| compound | space group | theory | result |
|---|---|---|---|
| SrEuGeSe₄ | Ama2 | r²SCAN+rVV10 | computed least direct gap 0.18 eV |
| Rb₂TeBr₂Cl₄ | I4/m | HSE06 | computed least direct gap 3.25 eV; computed band gap with spin-orbit coupling 2.75 eV; computed least direct gap with spin-orbit coupling 3.14 eV |